Calculated properties

orthorhombic Bi1 La3 O7 in Cmcm was studied in r²SCAN, where its hole effective mass along the a axis equals 1.3 m0, its effective hole mass parallel to b equals 3.4 m0 and its hole effective mass along the c axis equals 7.5 m0.
orthorhombic As1 Rb1 in P212121 was studied in r2SCAN+rVV10, where its hole effective mass along the a axis equals 0.41 m0, its effective hole mass parallel to b equals 3.7 m0 and its hole effective mass along the c axis equals 22 m0.
monoclinic Ac2 O6 Ti1 V1 in P21/c was studied in r2SCAN+U, where its effective mass of holes along c* equals 2.5 m0, its hole effective mass along the a axis equals 5.0 m0 and its effective hole mass parallel to b equals 5.1 m0.
Within r2SCAN+U, Mn(PO4)F in P21/c is found to have a hole mass 13° off the a-axis of 5.8 m0, an effective hole mass parallel to b of 8.2 m0 and a valence-band hole effective mass at an angle of 13° to the reciprocal axis c* of 18 m0.
KTlZnF6 in P-31c was studied in r²SCAN, where its valence-band hole effective mass within the ab plane equals 16 m0.
Within r2SCAN+rVV10, triclinic CrH16C8O2Br2 in P-1 is found to have a hole effective mass along the a axis of 2.7 m0.
NaSb(PO4)2 in C2/m was studied in r²SCAN, where its mh* at 19° from [101] equals 1.5 m0, its effective hole mass parallel to b equals 1.9 m0 and its mh* at 14° from [10−1] equals 18 m0.
Dion–Jacobson layered perovskite CsLaNb2O7 was studied in r²SCAN, where its valence-band hole effective mass within the ab plane equals 2.1 m0.
tetragonal Ba1 Pd2 S3 in P41212 was studied in r²SCAN, where its valence-band hole effective mass within the ab plane equals 1.1 m0 and its hole effective mass along the c axis equals 1.8 m0.
monoclinic Li3 O6 Ru2 in C2/m was studied in r²SCAN, where its hole effective mass along the a axis equals 3.6 m0 and its effective hole mass parallel to b equals 3.9 m0.
Within r²SCAN, monoclinic F8 Lu2 Ra1 in C2/m is found to have a mh* at 8° from [10−1] of 3.3 m0, an effective hole mass parallel to b of 6.3 m0 and a valence-band hole effective mass at an angle of 21° to the reciprocal axis c* of 13 m0.
tetragonal Ge1 K2 Mg1 Te4 in I-42m was studied in r2SCAN+rVV10, where its valence-band hole effective mass within the ab plane equals 0.60 m0 and its hole effective mass along the c axis equals 1.2 m0.
Within r2SCAN+rVV10, trigonal Cd1 Cl6 Na1 Tl1 in P-31c is found to have a valence-band hole effective mass within the ab plane of 11 m0 and a hole effective mass along the c axis of 8.4 m0.
BaHg2TcF8 in P-1 was studied in r²SCAN, where its mh* at 7° from [1−10] equals 28 m0.
C4H6Cl2N2OV in P-1 was studied in r2SCAN+rVV10, where its mh* at 17° from [10−1] equals 8.5 m0 and its mh* (22° from b*) equals 12 m0.
orthorhombic Cl8 Fe1 K6 in Immm was studied in r2SCAN+U+rVV10, where its hole effective mass along the c axis equals 46 m0.